Computed values

When the band of the torsion of OH bonded to B (mixed with the bend of OH bonded to Hf and Si; one mode per cell) at the reacting site after the step B-O-H* + Hf(NMe2)4 → B-O-Hf(NMe2)3* + HNMe2 (earlier: BCl3 binds at O-H and loses Cl as HCl, then H2O replaces the grafted group's Cl with OH, releasing HCl (twice)) on α-cristobalite SiO2(101) with 4.9 single silanols per nm² (1.6 nm² cell) is calculated with r2SCAN+rVV10 (remark: such values missed their lab check in r2SCAN+rVV10; the product may have lower forms; less sure, as it couples to atoms that were held), the harmonic frequency is 501 cm⁻¹.